First-principles data

Task: estimate the r²SCAN result for a neutral F interstitial in ZnTiN2 [I-42d] (40-atom cell) (remark: doubtful: the moment doesn't fit the electron count, so bands are partly filled on this k-mesh).
Answer: calculated largest gap near EF 1.980 eV and calculated energy gap between occupied and unoccupied states 0.000 eV

Task: estimate the HSE result for P on the S site (site 1 of 2) in ordered CuAlS1.5Te0.5 [C2, no. 5] (site fraction 1/12).
Answer: calculated largest gap near EF 1.446 eV, calculated energy gap between occupied and unoccupied states 0.000 eV and largest local spin magnetic moment μ_spin 0.197 μ_B

Q: What does B3PW91 give for Nb substituting for W in HfWO5 [Cc] (1 in 4) (remark: doubtful)?
A: The calculated largest gap near EF is 2.055 eV.

Q: What does HSE give for a neutral vacant Cd site (site 4 of 4) in ordered Cd0.8Zn0.2S0.2Se0.8 [R3m, no. 160] (30-atom supercell) (remark: doubtful: the moment doesn't fit the electron count, so bands are partly filled on this k-mesh)?
A: The calculated largest gap near EF is 1.210 eV, the calculated energy gap between occupied and unoccupied states is 0.000 eV, the net μ_spin per cell is 1 μ_B and the largest local spin magnetic moment μ_spin is 0.466 μ_B.

Task: estimate the HSE result for neutral antisite Ga on the In sublattice in AlGa4In2Sb7 [Imm2, no. 44] (28-atom supercell).
Answer: calculated largest gap near EF 0.600 eV and calculated energy gap between occupied and unoccupied states 0.600 eV

Task: estimate the DD-r2SCANH result for O on the F site in TiInNaF6 [P312, no. 149] (site fraction 1/18).
Answer: calculated largest gap near EF 4.337 eV, calculated energy gap between occupied and unoccupied states 4.337 eV, net μ_spin per cell 1 μ_B and largest local spin magnetic moment μ_spin 0.173 μ_B

Q: What does HSE give for SnCsTe2S [P-1, no. 2]?
A: The calculated largest gap near EF is 1.183 eV and the calculated energy gap between occupied and unoccupied states is 1.183 eV.

Task: estimate the B3LYP result for ordered ZnS0.5Se0.5 [P1, no. 1].
Answer: calculated largest gap near EF 2.746 eV and calculated energy gap between occupied and unoccupied states 2.746 eV